Computed values

compound, space group, case, functional, remark, result
gas-phase reaction SiH2Cl2 + PH3 → PH2SiHCl2 + H2, -, -, PBE0-D3(BJ)//ωB97X-D3(BJ), -, molar reaction enthalpy ΔrH at T = 298 K -17.0 kJ mol⁻¹
otherwise H-saturated Si(110) surface, -, "band of the antisymmetric deformation of GeH3 bonded to Ge (2 modes per cell) at the reacting site after the step Ge2H6(g) → Ge2H5* + H* (at two bonded surface atoms (bare Si and bare Si)), 1.3 nm² per periodic cell", r2SCAN+rVV10, not checked against measurements; the product may have lower forms, IIR per cell (E ⊥ surface) 22 km/mol
reaction SiH3N(CH3)2* → N(CH3)2* + SiH3* on Si-terminated TaSi2(10-12) precovered with 3.9 N(CH3)2 per nm², -, slab cell with a surface area of 1.53 nm², optB88-vdW//rev-vdW-DF2, "the same calculation in rev-vdW-DF2 missed its lab check on clean surfaces' barriers; the barrier may be far too high, as the path may not begin at the reactant's lowest pose; the layer rearranges into a higher form than its reference, and a lower one may exist; a lower path, on which other bonds change too, may exist", TS energy vs. gas-phase reactant 0.80 eV
Cu(111) (clean), -, "band of the C-O stretch of CO bonded to Mo (the lower in wavenumber of 2 such; 4 modes per cell) at the reacting site after the step Mo(CO)6 → Mo(CO)5* + CO*, 0.9 nm² per periodic cell", rev-vdW-DF2, such values missed their lab check in r2SCAN+rVV10; the product may have lower forms, intensity-weighted average harmonic wavenumber 1974 cm^-1
"hydroxylated α-Al2O3(0001), with 15.3 bridging OH per nm²", -, "reaction (O)2Al(OiPr)* + H2O → (O)2Al(OH)* + iPrOH (co-reactant's ligand exchange; following O-H* + AlMe2(OiPr) → O-AlMe(OiPr)* + CH4 and then O-H* + O-AlMe(OiPr)* → (O)2Al(OiPr)* + CH4; the grafted Al is bonded to two O and one OH of the surface), 1.37 nm² cell", transition-state theory on RPBE//r2SCAN+rVV10, r2SCAN+rVV10 missed its lab check on barriers, "log k (base 10, s⁻¹) referenced to the adsorbed state, T = 300 °C 6.2"
H at the Σ7 symmetric tilt grain boundary of bcc W with boundary plane (321) and tilt axis [-111], -, "most favorable interstitial site, 1 solute per 0.94 nm² of boundary", r2SCAN meta-GGA, this method missed its lab check, energy change on moving the solute from an interstitial site in bulk W to the segregation site -1.01 eV
RhSi, Pnma, "added Cl atom, Si-site kick-out, with the displaced Si kept in the cell", r2SCAN meta-GGA, may depend on the cell's size, off-site displacement of Cl relative to the nearest Si site of the defect-free lattice 0.49 Å
amorphous 1:3:2 indium-gallium-zinc oxide, -, "Ga atom (bonded to 4 O at 1.81 to 1.92 Å), melt-quench model no. 8, without defects", LAK on r2SCAN geometries, such values missed their lab check; a learned potential made the glass, ⁷¹Ga NMR quadrupolar coupling parameter C_Q 13.2 MHz
IrSi, Pnma, "Co_i diffusion, b is the shortest and c the longest lattice vector", r2SCAN meta-GGA, not checked against measurements, "migration energy along [010] 2.01 eV; migration barrier within the (100) plane 2.22 eV; Em (3D) 2.33 eV; solution energy at the highest saddle point, relative to bulk Co 3.07 eV"
α-AlF3(11-20), -, "ligand transfer F* + SiCl4 → Cl* + SiFCl3, which hands Cl to a top Al atom (originally bonded to 5 F), 1.39 nm² cell", r2SCAN+rVV10, this method missed its lab check on barriers; a more strongly bound state lies off this path, "effective barrier including desorption, defined as the largest rise from any state to a later state 0.60 eV"
4H-CSi, -, "interstitial hydrogen complexed with a carbon monovacancy, h configuration on the C sublattice, M(q = +2) = 1 μ_B, M(q = +1) = 0 μ_B, with the q = +1 state metastable", DD-r2SCAN + one-dimensional multiphonon theory with HSE06 coupling, "one charge is never the lowest (negative U); other routes probably dominate; such values missed their lab check badly, and real capture can be far faster", σp(T = 300 K) for direct multiphonon capture of a hole at a defect of charge +1 1.3e-20 cm²
"C2H4 adsorbed on germanium (100)-(2×1) with one OH and one H on every dimer, the OH groups lined up on the same side of the row", -, "molecular adsorption, coverage 0.78 nm⁻²", r2SCAN+rVV10, "at best metastable, as a reacted form is lower in r2SCAN+rVV10", net Bader charge of the adsorbate 0.03 e; shift in the local vacuum level above the surface upon adsorption -0.10 eV
a shorted capacitor of polar (Pca21) Hf0.5Zr0.5O2 (111) between Ru(0001) electrodes, -, "6 cation planes thick, ordered alloy, hcp Ru strained to fit the film, abrupt single-domain model, polarization counted from cubic fluorite, with W in place of the metal of the electrode's first plane at its top interface, polarized away from the top interface", r2SCAN+rVV10, not checked against measurements, shift of the top interface's electron barrier from the unmodified interface's -0.26 eV
gas-phase HfF4 + SiCl(CH3)3 ligand-exchange product complex before dissociation into HfClF3 and SiF(CH3)3, -, spin multiplicity 1, ωB97X-D3(BJ), -, Si-F internuclear distance for the bond formed in going from reactants to products 1.68 Å; Mayer bond order of the Si–F bond formed in the reaction 0.77
monoclinic HfO2, P2_1/c, "interstitial silver, charge 0, spin 1/2, about C1 symmetry, nucleus: Ag with 3 O at 2.13 to 2.32 Å and 4 Hf at 2.57 to 2.83 Å, part of the defect and with the most spin", HSE06 hybrid DFT, transition-metal guests' couplings missed their lab check; this charge is never the stable one, silver-107 anisotropic hyperfine interaction parameter b (with A∥ = a + 2b) -11.7 MHz
gaseous CoCp(py), -, name: (cyclopentadienyl)(pyridine)cobalt, binary-encounter-Bethe (BEB) theory on G0W0 levels//ωB97X-D3(BJ), not checked against measurements, total cross section for ionization by electron impact at 8 eV 0.848 Å²; total cross section for ionization by electron impact at 10 eV 2.14 Å²; total cross section for ionization by electron impact at 12 eV 3.63 Å²; total cross section for ionization by electron impact at 15 eV 7.02 Å²; total cross section for ionization by electron impact at 20 eV 13.1 Å²; total cross section for ionization by electron impact at 30 eV 22.2 Å²